Calculated properties

chromium manganese iron hydride Cr₅Mn₄FeH₁₀ [#83], (310) surface
functional: r2SCAN
surface energy per unit area: 1.46 J/m2